Simulation summary

Crystal; Space group; System; Method; Remark; Result; measured
SnMoS2Se2; P-6m2, hexagonal; -; optB86b-vdW; without LO-TO splitting; highest-frequency Γ mode without LO–TO splitting 362 cm⁻¹; -
In2Ga2AlAs5; Imm2; on the lattice of In2Ga2AlP5; DFT (r2SCAN); -; calculated Eg (direct) 1.210 eV; -
MgCdZn2S4; I-42m, tetragonal; -; r²SCAN+D3(BJ)-ATM; -; volume per atom 21.4 Å3/atom; -
Mg2ZrCu; I4/mmm, tetragonal; -; PET-OMat-S (machine-learned potential); without LO-TO splitting; highest-frequency Γ mode without LO–TO splitting 256 cm⁻¹; -
SrVO2; R-3m; on the lattice of CaVO2; DFT-PBEsol; -; magnetic moment per atom 0.60 μB/atom; -
Au2TiSe3; Imm2, orthorhombic; -; WC; -; calculated energy gap 0.36 eV; -
Y2NiCuC; P4/mmm; -; DFT-PBEsol; -; "electronic DOS in a window of about ±0.2 eV centered on the Fermi energy 0.614 states/eV per atom; Voigt–Reuss–Hill shear modulus 53.27 GPa; Young's modulus (Voigt–Reuss–Hill average) 138.0 GPa; c11 214.4 GPa; c12 40.85 GPa; c13 54.02 GPa"; -
gallium oxide; Pbcn, orthorhombic; +1% (010) biaxial strain, out-of-plane dimension fixed; DSH; -; calculated Eg (direct) 5.431 eV; unstrained Ga2O3 (β, C2/m): smallest direct gap 4.9 eV (ARPES)
ZrSi3C4; P-4m2, tetragonal; -; DFT-PBEsol; -; E_form -0.06 eV atom⁻¹; -
SrNiIn3; Fmm2; -; DFT-PBEsol; -; highest zone-center phonon frequency of the computed cell 225.6 cm⁻¹; -
Ba4Ag2AsP; P2/m; -; DFT-PBEsol; doubtful: two programs disagree under PBEsol; orientationally averaged effective hole mass (harmonic average) 1.113 m₀; -
Cd5SSe3Te; R3m, rhombohedral; under uniaxial strain of +2.4% in the [11-20] direction; DFT (r2SCAN); -; "E_strain 2.239 meV per atom; uniaxial tensile stress (negative in compression) 1.015 GPa"; -
Sc3GaAlN5; I4mm, tetragonal; -; DFT-PBEsol; -; calculated energy gap 0.24 eV; -
Ba2AsCl; P4/mmm, tetragonal; -; DFT (r2SCAN); -; calculated energy gap 0.00 eV; -
Ca4AuGa; P4/mmm, tetragonal; -; r²SCAN+SOC; -; electronic DOS in a window of about ±0.2 eV centered on the Fermi energy 0.633 states/eV per atom; -
dicobalt carbide; Pnnm, orthorhombic; [100] axis strained by +2.4%, remaining dimensions unchanged; DFT (r2SCAN); -; "electronic DOS in a window of about ±0.2 eV centered on the Fermi energy 0.970 states/eV per atom; E_strain 5.917 meV per atom; uniaxial tensile stress (negative in compression) 8.509 GPa"; -
NaCaLaF6; P3, trigonal; -3% (0001) biaxial strain, out-of-plane dimension fixed; vdW-DF3-opt1; -; "E_strain 14.11 meV per atom; mean in-plane stress σ∥ (positive = tensile) -6.064 GPa"; -
GeSi3C4; P-4m2, tetragonal; under uniaxial strain of +1.5% in the [001] direction; hybrid DFT (HSE06); -; calculated energy gap 2.16 eV; -
Mg2GaPN4; Pmn21; -; DFT (LDA); -; "relative permittivity εr (electronic contribution, averaged over directions) 4.626; isotropically averaged refractive index n(λ → ∞) 2.151"; -
BaLa2Ru; R3m; -; PBEsol+DMFT; -; "highest long-lived on-site d-electron moment in the paramagnetic (PM) phase 0.033 μ_B; largest instantaneous d-shell magnetic moment 1.450 μ_B; quasiparticle mass renormalisation 1.022"; -
Sc6CoPtCu4; C2/m; -; SevenNet-l3i5 (machine-learned potential); -; "shear sound speed (polycrystalline) 2.294 km s⁻¹; Debye temperature from elastic constants 298.2 K"; -
Cu2CdTiS2Se2; Fmm2; -; PET-OMat-S+D3(BJ) (machine-learned potential); without LO-TO splitting; highest-frequency Γ mode without LO–TO splitting 407 cm⁻¹; -
Ta2VSi2Ge; Cmmm; -; r²SCAN+rVV10; -; volume per atom 15.0 Å3/atom; -
Li2RbPS4; I-42m, tetragonal; -; SOGGA; -; bulk modulus B 31 GPa; -